Computed values

DFT (PBEsol) predicts that a neutral Si vacancy (site 3 of 3) in GeSi7 (I-42m) (32-atom cell, Ge-rich) (remark: doubtful: it includes the strain energy of another functional's geometry) has a formation energy E<sub>f</sub> of 3.43 eV.

r2SCAN meta-GGA gives neutral v<sub>Si</sub> (site 1 of 4) in IrPdPt<sub>2</sub>Si<sub>4</sub> (#6) (32-atom cell, μ<sub>i</sub> = μ<sub>i</sub>(pure element)) (remark: doubtful: it includes the strain energy of another functional's geometry) a formation energy E<sub>f</sub> of 1.57 eV.

r2SCAN meta-GGA gives a neutral Zn vacancy in CaZnF4 (C2/c) (24-atom cell, from the pure elements) a formation energy E<sub>f</sub> of 9.23 eV.

DFT (PBEsol) predicts that neutral v<sub>As</sub> in AsClFe (#31) (24-atom cell, μ<sub>i</sub> = μ<sub>i</sub>(pure element)) has a formation energy E<sub>f</sub> of 2.65 eV.

PET-OMat-S (machine-learned potential) gives a neutral N-on-C antisite in Hf2CN (P-3m1) (36-atom cell, from the pure elements) a formation energy E<sub>f</sub> of -2.18 eV.

DFT (PBEsol) gives neutral C<sub>i</sub> in C<sub>3</sub>Si<sub>5</sub> (#215) (C-rich case, periodic cell with 32 atoms) a formation energy E<sub>f</sub> of 2.06 eV.

RPBE gives neutral v<sub>Si</sub> (4-fold site) in C<sub>5</sub>Ge<sub>3</sub>Si<sub>8</sub> (#81) (32-atom cell, μ<sub>i</sub> = μ<sub>i</sub>(pure element)) (remark: doubtful: it includes the strain energy of another functional's geometry) a formation energy E<sub>f</sub> of 1.73 eV.

PBE+D3(BJ) predicts that neutral v<sub>Ga</sub> (site 3 of 4) in Ga<sub>4</sub>S<sub>2</sub>SeTe (#156) (32-atom cell, μ<sub>i</sub> = μ<sub>i</sub>(pure element)) (remark: doubtful) has a formation energy E<sub>f</sub> of 2.90 eV.

r2SCAN meta-GGA gives neutral v<sub>Mn</sub> in MnO<sub>2</sub> (#102) (O-rich case, periodic cell with 36 atoms) a formation energy E<sub>f</sub> of 4.93 eV.

DFT (PBEsol) gives a neutral Ge vacancy (site 3 of 3) in Ge3Si (P-6m2) (32-atom cell, Ge-rich) a formation energy E<sub>f</sub> of 2.12 eV.

MACE-MPA-0 (machine-learned potential) gives a neutral Si vacancy in willemite-II Si3N4 (I-43d) (28-atom cell, N-rich) a formation energy E<sub>f</sub> of 8.46 eV.

PET-OMat-S+D3(BJ) (machine-learned potential) gives neutral Zn<sub>Sn</sub> in N<sub>2</sub>SnZn (#160) (28-atom cell, μ<sub>i</sub> = μ<sub>i</sub>(pure element)) a formation energy E<sub>f</sub> of 1.27 eV.

MACE-MPA-0 (machine-learned potential) gives neutral v<sub>Zn</sub> in In<sub>2</sub>Se<sub>4</sub>Zn (#82) (-1% biaxial (001) strain, 35-atom supercell, elemental reference states) a formation energy E<sub>f</sub> of 2.71 eV.

MACE-MPA-0+D3(BJ) (machine-learned potential) gives neutral P<sub>Al</sub> (next to 2 As, 1 P and 1 Sb) in Al<sub>4</sub>As<sub>2</sub>PSb (#25) (32-atom cell, μ<sub>i</sub> = μ<sub>i</sub>(pure element)) a formation energy E<sub>f</sub> of 1.92 eV.

PBE+D3 predicts that neutral Sn<sub>S</sub> in SSe<sub>3</sub>Sn<sub>2</sub> (#6) (24-atom cell, μ<sub>i</sub> = μ<sub>i</sub>(pure element)) (remark: doubtful: it includes the strain energy of another functional's geometry) has a formation energy E<sub>f</sub> of 1.49 eV.

DFT (PBEsol) gives neutral v<sub>Ga</sub> in AlGaP<sub>2</sub> (#160) (28-atom cell, μ<sub>i</sub> = μ<sub>i</sub>(pure element)) a formation energy E<sub>f</sub> of 4.64 eV.